Simulation summary

Compound  Symmetry  Case  Theory  Calculated energy gap [eV]
orthorhombic Pb2BiNbO6  Amm2  -3% biaxial strain in the (010) plane, other dimensions held  optB86b-vdW  1.57
trigonal Sn2GeSi  P3m1  +1.5% biaxial strain in the (0001) plane  LAK  0.00
Nb2MoWS8  -  2D slab, +1% biaxial strain in its plane  DFT (LDA)  0.00
monoclinic Zn3As2S2Cl8  C2/m  at 2 GPa  HSE06@PBE  3.51
trigonal ScGe2SbTe5  P3m1  +0.5% biaxial strain in the (0001) plane  DFT-r2SCAN  0.36
Hg3B2Ge3C2  P-6m2  -  DFT-PBEsol  0.00
monoclinic K2Sn2Se5  C2/c  -  mBJ+SOC  1.59
hexagonal InAlSn4N2  P-6m2  -  rVV10  0.00
trigonal PbSnBr6  P312  -  DFT-HSE06  2.35
Mg2STe  P3m1  -2.4% biaxial strain in the (11-20) plane  GW (G₀W₀@PBE)  2.68
monoclinic In4AuAlAs5P  Cm  -  DFT-PBEsol  0.00
rhombohedral KLiTa2O6  R3m  -  DFT-HSE06  3.29